Computed values

## ZnTi2N MAX phase
r2SCAN meta-GGA results
absorption of a small sphere in water (400 to 700 nm): 15 μm²/μm³
absorption of a small sphere in water (700 to 1350 nm): 5.0 μm²/μm³

## Fe2MnCr (F-43m)
r2SCAN meta-GGA results
plasma frequency: 3.49 eV
rms Fermi velocity: 3.88 ×10⁵ m/s
resistivity times mean free path: 16.9 ×10⁻¹⁶ Ω m²
spin polarisation of current: 89 %

## SnPt2BaSb (P2_1/m)
r2SCAN meta-GGA results
resistivity times mean free path along worst axis: 64.3 ×10⁻¹⁶ Ω m²

## Ti5C4N (Immm)
r2SCAN meta-GGA results
mean Bader basin volume (Ti): 7.7 Å³
mean Bader basin volume (C): 12.4 Å³
mean Bader basin volume (N): 11.6 Å³

## AlKPo2 (I4/mcm)
r²SCAN+rVV10 results
electrons per atom (filled shells, K 3p): 6.0
band centre from the valence band top (filled shells, K 3p): -14.20 eV
electrons per atom (filled shells, Al 3p): 1.8
band centre from the valence band top (filled shells, Al 3p): -4.03 eV
electrons per atom (filled shells, Po 6p): 4.6
band centre from the valence band top (filled shells, Po 6p): -1.69 eV

## ZrAg2K2S4 (C222)
r²SCAN+rVV10 results
distance to the next valence band: 0.20 eV

## RuSrF6 (P-1)
r2SCAN meta-GGA results
bulk modulus: 51 GPa

## InTa2B (P6_3/mmc)
r2SCAN meta-GGA results
wavelength (dip in reflectance): 490 nm
reflectance (dip in reflectance): 43 %

## AuPt2Ti3 (P4/mmm)
r2SCAN meta-GGA results
shear modulus: 82.6 GPa
Young's modulus: 216 GPa
Poisson ratio: 0.31
density: 12.8 g/cm³
hydrostatic bulk modulus: 187 GPa
universal anisotropy index: 0.68

## NpMnSr2Se5 (Cmc2_1)
r²SCAN+rVV10 results
other spins edge below the valence band top: 0.94 eV
other spins edge above the conduction band bottom: 0.83 eV

## C8H8Cl2O4S (P-1)
r²SCAN+rVV10 results
mean Bader basin volume (C): 7.0 Å³
mean Bader basin volume (H): 5.3 Å³
mean Bader basin volume (O): 16.6 Å³
mean Bader basin volume (S): 25.2 Å³
mean Bader basin volume (Cl): 30.2 Å³

## In3K2RbI6 (C2/m)
r²SCAN+rVV10 results
mean Bader charge (Rb): 0.81 e
mean Bader charge (K): 0.82 e
mean Bader charge (In): 0.64 e
mean Bader charge (I): -0.73 e

## zirconium disilicide (Fddd)
r2SCAN meta-GGA results
bulk modulus: 133 GPa

## K2SeBr2Cl4 (I4/mmm)
r²SCAN+rVV10 results
hole mass (in the ab plane): 2.8 m_e
hole mass (along c): 0.72 m_e

## IrRu5V4 (C2/m)
r2SCAN meta-GGA results
mean Bader charge (V): 1.18 e
mean Bader charge (Ru): -0.71 e
mean Bader charge (Ir): -1.17 e

## SnGe5Te7 (Cmc2_1)
r²SCAN+rVV10 results
electrons per atom (filled shells, Te 5s): 1.8
band centre from the Fermi level (filled shells, Te 5s): -11.16 eV
electrons per atom (filled shells, Te 5p): 4.1
band centre from the Fermi level (filled shells, Te 5p): -2.78 eV